Simulation summary

SnEuCs2Cl6 [#225] by r2SCAN+rVV10 => 5p orbital population per Cs atom (occupied states) 6.0, occupied Cs 5p band center relative to the valence band maximum -10.51 eV, 5d orbital population per Eu atom (occupied states) 1.0, occupied Eu 5d band center relative to the valence band maximum -5.65 eV, 4f orbital population per Eu atom (occupied states) 7.0, occupied Eu 4f band center relative to the valence band maximum -0.08 eV
Ga2ZnAg2Mg4 [#2] by r²SCAN => stiffness matrix element C24 3.0 GPa, stiffness matrix element C25 -4.3 GPa, stiffness matrix element C26 -2.5 GPa, stiffness matrix element C34 13.7 GPa, stiffness matrix element C35 2.9 GPa, stiffness matrix element C36 -0.9 GPa
AlNiY [#57] by r²SCAN => ε_1 at 633 nm -3.2, imaginary part of the dielectric constant at a wavelength of 633 nm 17
AlPtNiSc [#216] by r²SCAN => CIELAB lightness L* 71, a* coordinate in CIELAB color space 12, CIELAB b* 3, CIE 1976 a,b chroma 12